Simulation summary

With B2GP-PLYP-D3(BJ)//ωB97X-D3(BJ), we obtain for the gas-phase EI fragmentation pathway MoCl₅(NiPr₂) + e⁻ → MoCl₄(NiPr₂) + Cl⁺ + 2e⁻ (remark: not checked against measurements; spin-contaminated) a minimum energy thermochemically required for the reaction at 0 K of 13.83 eV. Calculations on the gas-phase dissociative electron attachment e⁻ + TiCl3(Me-amd) → TiCl3 + Me-amd⁻ (Me-amd: N,N'-dimethylacetamidinato) with r2SCAN-D4//ωB97X-D3(BJ) (remark: not checked against measurements) yield a minimum energy thermochemically required for the reaction at 0 K of 2.07 eV. With r2SCAN-D4//ωB97X-D3(BJ), we obtain for the gas-phase dissociative ionization e⁻ + MoCl4(thf)2 → MoCl4(thf) + THF⁺ + 2 e⁻ (thf: tetrahydrofuran) (remark: not checked against measurements) a minimum energy thermochemically required for the reaction at 0 K of 9.62 eV. Calculations on the gas-phase dissociative electron attachment e⁻ + Co(tBu-dad)2 → Co(tBu-dad) + tBu-dad⁻ (tBu-dad: 1,4-di-tert-butyl-1,4-diazabutadiene) with PBE0-D3(BJ)//ωB97X-D3(BJ) (remark: not checked against measurements; a ground state's spin is unsure) yield a minimum energy thermochemically required for the reaction at 0 K of 3.20 eV. Calculations on the gas-phase ion-pair formation e⁻ + Mn(OH)(acac) → Mn(acac)⁺ + OH⁻ + e⁻ (acac: acetylacetonato) with PBE0-D3(BJ)//ωB97X-D3(BJ) (remark: not checked against measurements) yield a minimum energy thermochemically required for the reaction at 0 K of 8.86 eV. With r2SCAN-D4//ωB97X-D3(BJ), we obtain for the gas-phase dissociative electron attachment e⁻ + Si(OMe)3(Me-amd) → Si(OMe)3 + Me-amd⁻ (Me-amd: N,N'-dimethylacetamidinato) (remark: not checked against measurements) a minimum energy thermochemically required for the reaction at 0 K of 2.47 eV. Calculations on the gas-phase dissociative ionization e⁻ + Co(CO)2(NO)(SMe2) → Co(CO)2(SMe2) + NO⁺ + 2 e⁻ with r2SCAN-D4//ωB97X-D3(BJ) (remark: not checked against measurements) yield a minimum energy thermochemically required for the reaction at 0 K of 12.10 eV. With ωB97M-V//ωB97X-D3(BJ), we obtain for the gas-phase ion-pair formation e⁻ + GeMe3(NMe2) → GeMe3⁻ + NMe2⁺ (rearranged) + e⁻ (remark: not checked against measurements) a minimum energy thermochemically required for the reaction at 0 K of 7.77 eV. With ωB97M-V//ωB97X-D3(BJ), we obtain for the gas-phase dissociative electron attachment e⁻ + Mg(OiPr)2 → Mg(OiPr) + OiPr⁻ (remark: not checked against measurements) a minimum energy thermochemically required for the reaction at 0 K of 2.40 eV. With B2GP-PLYP-D3(BJ)//ωB97X-D3(BJ), we obtain for the gas-phase EI fragmentation SbCl₂(NiPr₂) + e⁻ → [SbCl(NiPr₂)]⁺ + Cl + 2e⁻ (remark: not checked against measurements) a minimum energy thermochemically required for the reaction at 0 K of 9.95 eV. With B2GP-PLYP-D3(BJ)//ωB97X-D3(BJ), we obtain for the gas-phase ion-pair formation e⁻ + AsH(NEtMe)2 → AsH(NEtMe)⁻ + NEtMe⁺ (rearranged) + e⁻ (remark: not checked against measurements) a minimum energy thermochemically required for the reaction at 0 K of 6.59 eV. Calculations on the gas-phase ion-pair formation e⁻ + Ti(C5Me5)H3 → Ti(C5Me5)H2⁺ + H⁻ + e⁻ with B2GP-PLYP-D3(BJ)//ωB97X-D3(BJ) (remark: not checked against measurements) yield a minimum energy thermochemically required for the reaction at 0 K of 8.29 eV. Calculations on the gas-phase dissociative electron attachment e⁻ + Se(NH2)(NEt2) → Se(NEt2) + NH2⁻ with B2GP-PLYP-D3(BJ)//ωB97X-D3(BJ) (remark: not checked against measurements) yield a minimum energy thermochemically required for the reaction at 0 K of 1.44 eV. With B2GP-PLYP-D3(BJ)//ωB97X-D3(BJ), we obtain for the gas-phase dissociative ionization e⁻ + AsH2(SMe) → AsH2 + SMe⁺ (rearranged) + 2 e⁻ (remark: not checked against measurements) a minimum energy thermochemically required for the reaction at 0 K of 10.32 eV. With ωB97M-V//ωB97X-D3(BJ), we obtain for the gas-phase dissociative electron attachment e⁻ + YCl2(NEt2) → YCl2 + NEt2⁻ (remark: not checked against measurements) a minimum energy thermochemically required for the reaction at 0 K of 3.18 eV. With PBE0-D3(BJ)//ωB97X-D3(BJ), we obtain for the hmds⁻ + GaCl₂ channel of dissociative electron attachment to gaseous GaCl₂(hmds) (hmds: bis(trimethylsilyl)amido) (remark: not checked against measurements) a minimum energy thermochemically required for the reaction at 0 K of 1.38 eV. With B2GP-PLYP-D3(BJ)//ωB97X-D3(BJ), we obtain for the gas-phase dissociative ionization e⁻ + ScH(NEtMe)2 → ScH(NEtMe)⁺ + NEtMe + 2 e⁻ (remark: not checked against measurements) a minimum energy thermochemically required for the reaction at 0 K of 9.43 eV. With ωB97M-V//ωB97X-D3(BJ), we obtain for the gas-phase dissociative ionization e⁻ + IrCp(CO)(thf) → IrCp(CO)⁺ + THF + 2 e⁻ (thf: tetrahydrofuran) (remark: not checked against measurements) a minimum energy thermochemically required for the reaction at 0 K of 8.04 eV. With r2SCAN-D4//ωB97X-D3(BJ), we obtain for the gas-phase dissociative ionization e⁻ + Sc(allyl)3 → Sc(allyl)2⁺ + allyl + 2 e⁻ (remark: not checked against measurements) a minimum energy thermochemically required for the reaction at 0 K of 8.09 eV. With B2GP-PLYP-D3(BJ)//ωB97X-D3(BJ), we obtain for the gas-phase dissociative ionization e⁻ + ZrH(iPr)3 → Zr(iPr)3 + H⁺ + 2 e⁻ (remark: not checked against measurements) a minimum energy thermochemically required for the reaction at 0 K of 16.83 eV. With CCSD(T)//ωB97X-D3(BJ), we obtain for the gas-phase dissociative ionization e⁻ + Nb(NtBu)Cl → NbCl + NtBu⁺ (rearranged) + 2 e⁻ (remark: not checked against measurements; some of this molecule's thresholds have a large triples correction) a minimum energy thermochemically required for the reaction at 0 K of 11.91 eV. Calculations on the gas-phase dissociative ionization e⁻ + HfF4(NCMe) → HfF3(NCMe) + F⁺ + 2 e⁻ (NCMe: acetonitrile) with CCSD(T)//ωB97X-D3(BJ) (remark: not checked against measurements) yield a minimum energy thermochemically required for the reaction at 0 K of 23.86 eV. With r2SCAN-D4//ωB97X-D3(BJ), we obtain for the gas-phase ion-pair formation e⁻ + InCp3 → InCp2⁺ (rearranged) + Cp⁻ + e⁻ (remark: not checked against measurements) a minimum energy thermochemically required for the reaction at 0 K of 6.59 eV. Calculations on the gas-phase dissociative ionization e⁻ + Se(OH)(OtBu) → Se(OH)⁺ + OtBu + 2 e⁻ with PBE0-D3(BJ)//ωB97X-D3(BJ) (remark: not checked against measurements) yield a minimum energy thermochemically required for the reaction at 0 K of 11.49 eV.